HfRhPdSn (F-43m) by PET-OMAD-S (machine-learned potential) (remark: without LO-TO splitting) → highest-frequency Γ mode without LO–TO splitting 156 cm-1
La₄Ga₂Al (R3̄m) by DFT-HSE06 → N(E) within ~0.4 eV of E_F 0.763 states/eV per atom
ordered InSe₀.₇₅S₀.₂₅ (P2/m) by r²SCAN+rVV10 → CBM effective mass 0.14 mₑ
CdSnWO₆ (P4₂nm), neutral O vacancy (VO) (3-fold site), cell size N_atoms = 36 by DFT-r2SCAN → mean outward displacement of first-shell atoms from the defect site -0.198 Å, maximum host-atom displacement 0.482 Å
MnPt₂Al (P4/mmm), (110) surface, t_film = 16.1 Å by DFT (LDA) (remark: not the ground state) → E_vac − E_F 4.96 eV
CuAl2Se4 (I-42m), (101) surface, 4.8 Å film by optB86b-vdW (remark: doubtful: it includes the strain energy of another functional's geometry) → E_surf 0.60 J/m2
Hf₃ZnGa₃ (C2/m) by PET-OMat-S (machine-learned potential) (remark: without LO-TO splitting) → highest-frequency Γ mode without LO–TO splitting 247 cm-1
ZrNiGe half-Heusler, Ge-site B (BGe), on 1 of 8 sublattice sites by DFT (LDA) → calculated maximum bandgap in the neighbourhood of the Fermi energy 0.721 eV, calculated highest occupied to lowest unoccupied eigenvalue gap 0.000 eV